Task: estimate the G0W0+BSE result for PbSiO4 [F-43m] (keeping the SnSiO4 lattice).
Answer: exciton binding energy (lowest direct state) 1.640 eV, energy of the lowest optically active exciton 4.366 eV and RI at 589 nm (incl. excitons) 1.509

Task: estimate the HSE06+BSE result for RbKH2S2O6 [P1] (+3% uniaxial strain along [001], other dimensions held).
Answer: exciton binding energy (lowest direct state) 2.318 eV, energy of the lowest optically active exciton 4.304 eV and RI at 589 nm (incl. excitons) 1.671

Task: estimate the HSE06+BSE result for CB4Cl6O [R3m].
Answer: exciton binding energy (lowest direct state) 2.477 eV and RI at 589 nm (incl. excitons) 1.823

Task: estimate the HSE06+BSE result for PbH4O2Br2 [C2/m].
Answer: exciton binding energy (lowest direct state) 0.961 eV, energy of the lowest optically active exciton 3.759 eV and RI at 589 nm (incl. excitons) 2.071

Q: What does HSE06+BSE give for LuScB2O6 [R-3] (remark: doubtful)?
A: The exciton binding energy (lowest direct state) is 1.171 eV, the energy of the lowest optically active exciton is 5.418 eV and the RI at 589 nm (incl. excitons) is 1.866.

Q: What does evGW0+BSE give for carbon diselenide (CSe2) [Pa-3]?
A: The exciton binding energy (lowest direct state) is 2.534 eV and the RI at 589 nm (incl. excitons) is 1.865.

Q: What does G0W0+BSE give for HgSnF6 [R-3]?
A: The exciton binding energy (lowest direct state) is 1.182 eV and the RI at 589 nm (incl. excitons) is 1.558.

Q: What does HSE06+BSE give for iodine pentafluoride (IF5) [Cmc2_1] ((001) in-plane biaxial strain of +3%, no out-of-plane cell relaxation)?
A: The exciton binding energy (lowest direct state) is 3.107 eV, the energy of the lowest optically active exciton is 3.553 eV and the RI at 589 nm (incl. excitons) is 1.581.

Task: estimate the HSE06+BSE result for krypton (Kr) [Fm-3m].
Answer: exciton binding energy (lowest direct state) 2.082 eV, energy of the lowest optically active exciton 6.560 eV and RI at 589 nm (incl. excitons) 1.468
Experiment gives Kr (solid, Fm-3m) an exciton binding energy of 1.53 eV (depends on the exciton model applied) and a refractive index of 1.346 (at 546.1 nm, solid at the triple point).

Task: estimate the HSE06+BSE result for cubic perovskite thallium manganese chloride.
Answer: exciton binding energy (lowest direct state) 0.720 eV, energy of the lowest optically active exciton 4.305 eV and RI at 589 nm (incl. excitons) 2.017
Experimentally, it has a refractive index of 1.9527 (G0, cubic perovskite, at 546.1 nm, 337 K).

Q: What does HSE06+BSE give for Ba2Bi2O7 [C2/m]?
A: The exciton binding energy (lowest direct state) is 1.162 eV, the energy of the lowest optically active exciton is 1.763 eV and the strong-absorption edge at α = 10 × 10⁴ cm⁻¹ is 1.757 eV.

Q: What does HSE06+BSE give for AlB2N3 [P6_3mc]?
A: The exciton binding energy (lowest direct state) is 0.501 eV, the energy of the lowest optically active exciton is 6.064 eV, the strong-absorption edge at α = 10 × 10⁴ cm⁻¹ is 5.892 eV, the reflectivity R(λ = 589 nm) is 13.70 % and the refractive index n (λ = 589 nm) is 2.175.

Task: estimate the G0W0+BSE result for chlorine (Cl) [Cmce] (pressure: 3 GPa).
Answer: exciton binding energy (lowest direct state) 2.116 eV, energy of the lowest optically active exciton 5.410 eV and RI at 589 nm (incl. excitons) 1.905

Task: estimate the HSE06+BSE result for TlSeO2F [P2_1/m] (keeping the KSeO2F lattice).
Answer: exciton binding energy (lowest direct state) 0.946 eV, energy of the lowest optically active exciton 2.647 eV and RI at 589 nm (incl. excitons) 2.203

Task: estimate the G0W0+BSE result for LiAgCrO4 [I-4] (+2.4% uniaxial strain along [001]).
Answer: exciton binding energy (lowest direct state) 1.469 eV, energy of the lowest optically active exciton 3.300 eV, strong-absorption edge at α = 10 × 10⁴ cm⁻¹ 3.404 eV, reflectivity R(λ = 589 nm) 10.07 % and refractive index n (λ = 589 nm) 1.930

Q: What does HSE06+BSE give for beta-cristobalite silica [I-42d]?
A: The exciton binding energy (lowest direct state) is 1.506 eV and the RI at 589 nm (incl. excitons) is 1.524.
Experiment gives SiO2 (quartz) a refractive index of 1.544 (at 589 nm, uniaxial crystal). Experiment gives SiO2 (α-quartz, P3121) an exciton binding energy of 0.6 eV (single crystal, approximate, absorption edge minus first exciton peak).